Simulation summary

SrPd2GeP (space group No. 107), Cd-for-Pd substitution, 1 of 10 replaced
functional: r²SCAN
density of electronic states g(E) within roughly 0.4 eV on either side of the Fermi level: 0.392 states/eV per atom

HfNbRh6 (space group P4/mmm), neutral Nb-on-Rh antisite (site 2 of 2), 32-atom cell
functional: r2SCAN+D3(BJ)-ATM
density of electronic states g(E) within roughly 0.4 eV on either side of the Fermi level: 0.659 states/eV per atom

AuCu3-type PuAl3
functional: LDA+SOC
remark: not the ground state
density of electronic states g(E) within roughly 0.4 eV on either side of the Fermi level: 1.437 states/eV per atom
max. atomic spin moment ms: 4.230 Bohr magnetons
max. abs. orbital moment on a single atom: 2.384 Bohr magnetons

K2TaSnO6 (space group No. 225), Sb-for-Sn substitution, 1 of 4 replaced
functional: r2SCAN+D3(BJ)+SOC
density of electronic states g(E) within roughly 0.4 eV on either side of the Fermi level: 0.422 states/eV per atom